At the transition-state theory on HSE06-D3(BJ)//r2SCAN+rVV10 level, the reaction O-H* + HfI4 → O-HfI3* + HI at a full inhibitor layer of bis(dimethylamino)dimethylsilane (bound by SiMe2(NMe2)2 + H* → SiC4H12N* + C2H7N; 2.1 per nm²), less one molecule per cell, on amorphous SiO2 with 4.1 OH per nm² (1.45 nm² cell, gas at 10 Pa) (remark: not checked against measurements; an unconfirmed saddle; one patch of a glass that a learned potential made; the reference layer relaxed to a lower form; the slab has a lower form; with estimated vibrations) shows an Arrhenius activation energy referenced to the adsorbed state at 250 °C of 0.65 eV, a log10 of the surface reaction rate constant relative to the adsorbed state, k in s⁻¹, T = 250 °C of 6.9, a base-10 logarithm of the reverse rate coefficient in s⁻¹ at 250 °C of 10.1 and a lg of the reactive collision probability at the surface at 250 °C of -0.5.

At the transition-state theory on rev-vdW-DF2//r2SCAN+rVV10 level, the reaction Hf(NMe2)4 → C8H23HfN4* + H* (by C-H scission; Hf(NMe2)4 = tetrakis(dimethylamido)hafnium) at a full inhibitor layer of hexafluoroacetylacetone (enol) (bound by Hhfac → C5HO2F6* + ½ H2; 2.5 per nm²) on bare Ru(0001) surface (1.57 nm² cell, gas at 10 Pa) (remark: not checked against measurements; the inhibitors move aside, over an unknown barrier; with estimated vibrations) shows an Arrhenius activation energy referenced to the adsorbed state at 250 °C of 0.70 eV, a log10 of the surface reaction rate constant relative to the adsorbed state, k in s⁻¹, T = 250 °C of 1.9 and a lg of the reactive collision probability at the surface at 250 °C of -11.3.

At the transition-state theory on rev-vdW-DF2//r2SCAN+rVV10 level, the reaction N-H* + SiCl4 → N-SiCl3* + HCl on a-Si3N4 with 4.3 NH2/nm² and 4.3 NH/nm² (1.16 nm² cell, gas at 10 Pa) (remark: this method missed its lab check on sticking probabilities; includes a surface proton's move; its edge-sharing tetrahedra may be unusually reactive; one patch of a glass that a learned potential made; the slab has a lower form) shows an Arrhenius activation energy referenced to the adsorbed state at 250 °C of 0.66 eV and a log10 of the surface reaction rate constant relative to the adsorbed state, k in s⁻¹, T = 250 °C of 6.7.

At the transition-state theory on rev-vdW-DF2//r2SCAN+rVV10 level, the reaction Hf(NEtMe)4 → C12H31HfN4* + H* (by C-H scission; Hf(NEtMe)4 = tetrakis(ethylmethylamido)hafnium) at a full inhibitor layer of aniline (bound by aniline → C6H6N* + ½ H2; 2.0 per nm²), less one molecule per cell, on bare W(110) surface (1.48 nm² cell, gas at 10 Pa) (remark: not checked against measurements; an unconfirmed saddle; with estimated vibrations) shows an Arrhenius activation energy referenced to the adsorbed state at 250 °C of 0.29 eV, a log10 of the surface reaction rate constant relative to the adsorbed state, k in s⁻¹, T = 250 °C of 10.3, a base-10 logarithm of the reverse rate coefficient in s⁻¹ at 250 °C of 4.0 and a lg of the reactive collision probability at the surface at 250 °C of 0.0.

At the transition-state theory on ωB97M-V//r2SCAN+rVV10 level, the reaction Hf(NMe2)4 → Hf(NMe2)3* + NMe2* (Hf(NMe2)4 = tetrakis(dimethylamido)hafnium) on unpassivated a-HfO2 slab without adsorbates (1.19 nm² cell, gas at 10 Pa) (remark: r2SCAN+rVV10 missed its lab check on sticking probabilities; one patch of a glass that a learned potential made; other bonds change too; the adsorbed molecule has a nearly broken bond) shows an Arrhenius activation energy referenced to the adsorbed state at 250 °C of 0.37 eV and a log10 of the surface reaction rate constant relative to the adsorbed state, k in s⁻¹, T = 250 °C of 9.9.

According to transition-state theory on r2SCAN+rVV10, the reaction [C2H5O]* + Mo(PhEt)2 → [C2H5O]Mo(PhEt)* + PhEt (Mo(PhEt)2 = bis(ethylbenzene)molybdenum) at a full inhibitor layer of ethanol (bound by EtOH + OH* → C2H5O* + H2O; 5.4 per nm²) on amorphous Al2O3 with 7.2 OH per nm² (1.11 nm² cell, gas at 10 Pa) (remark: not checked against measurements; an unconfirmed saddle; crowded by its periodic images; one patch of a glass that a learned potential made; the slab has a lower form; with estimated vibrations) has an Arrhenius activation energy referenced to the adsorbed state at 250 °C of 2.70 eV, a log10 of the attempt frequency for reaction from the adsorbed state in s⁻¹ at 250 °C of 12.2 and a log10 of the surface reaction rate constant relative to the adsorbed state, k in s⁻¹, T = 250 °C of -13.8.